Simulation summary

With PBEsol+D3(BJ), we obtain for BaIn2H2 [P-3m1] a volume of 19.0 Å³/atom.
Calculations on Ti5TaAl2C4 [P3m1] with DFT-r2SCAN yield a formation energy of -0.90 eV/atom.
Calculations on Si5Ge3 [Cm] with DFT (LDA) (remark: doubtful: it includes the strain energy of another functional's geometry) yield a formation energy of 0.03 eV/atom.
Calculations on LaYRu2Co2B4 [C222] with optPBE-vdW yield a volume of 14.1 Å³/atom.
With rigid-ion Morse (force field), we obtain for MgAl2O4 spinel [Fd-3m] (-3% uniaxial strain along [111]) an energy relative to the unstrained cell of 8.040 meV/atom and a uniaxial stress, positive in tension of -9.011 GPa.
With DFT-r2SCAN, we obtain for PdRuF6 [R-3] ((0001) biaxial strain, ε∥ = +1%, ε⊥ = 0) a lowest optical phonon at the zone centre (negative if imaginary) of -862.5 cm⁻¹.
With DFT-r2SCAN, we obtain for beta-BeO a lattice constant a of 4.612 Å, a lattice constant c of 2.686 Å, a density of 2.908 g/cm³ and a mean distance to the nearest neighbour of 1.614 Å. As measured, it has a = 4.75, c = 2.74 Å (β) and a density of 2.69 g/cm³ (rutile, high-temperature form, above about 2050 C).
With DFT-PBEsol, we obtain for In2O3 [C2/m] (uniaxial strain ε = +3% along [100]) a calculated band gap of 0.48 eV. In experiments on unstrained In2O3 (Ia-3), the band gap is 2.7 eV.
With DFT-HSE06, we obtain for LiBa4CuC2O10 [I-42m] (uniaxial strain ε = +0.75% along [100]) a calculated band gap of 2.77 eV.
With HISS, we obtain for Au3NbSe2STe [Cm] a volume of 28.2 Å³/atom.
Calculations on Ta2AuAl [Cmm2] with DFT-PBEsol yield a lowest optical phonon at the zone centre (negative if imaginary) of 53.80 cm⁻¹, an electron-phonon coupling constant λ of 0.473 and an electrons' mean free path at 300 K of 5.856 nm.
With DFT-r2SCAN, we obtain for NaSnIrH6 [P3m1] a calculated band gap of 1.97 eV.